Calculated properties

PBEsol predicts that YAlN2 (P3m1) has a static ε_r of 12.4.

PET-OMAD-S (machine-learned potential) gives In7P5As2 (R3m) a heat of formation of -0.20 eV atom⁻¹.

optB88-vdW predicts that ZrVTi2Si4 (Cmmm) has a heat of formation of -0.41 eV atom⁻¹.

PBEsol predicts that HfTiO4 (hafnium titanate) (I41md) (biaxial ε_∥ = +0.75%, (001) plane) has a mean atomic volume of 11.6 A^3/atom.